Calculated properties

formula & symmetry & method & reflectance at 450 nm [%] & reflectance at 550 nm [%] & reflectance at 633 nm [%] & reflectance at 650 nm [%] \\
\hline
tetragonal CaHf2Pd3 & No. 123 & r2SCAN meta-GGA & 32 & 48 & 54 & 55 \\
orthorhombic Ti2MoC3 & No. 62 & r2SCAN meta-GGA & 46 & 41 & 41 & 41 \\
tetragonal Rh3Al & No. 139 & r2SCAN meta-GGA & 63 & 63 & 68 & 69 \\
tetragonal CaPdIn6 & No. 123 & r2SCAN meta-GGA & 70 & 68 & 66 & 65 \\
orthorhombic ScIrZn & No. 63 & r2SCAN meta-GGA & 40 & 50 & 55 & 56 \\
tetragonal In15Bi4Sb & No. 123 & r2SCAN+rVV10 & 78 & 79 & 83 & 83 \\
hexagonal Sc2Zn6Si3 & No. 189 & r2SCAN meta-GGA & 57 & 60 & 56 & 56 \\
trigonal Rh2Ga2Ge & No. 164 & r2SCAN meta-GGA & 45 & 50 & 50 & 49 \\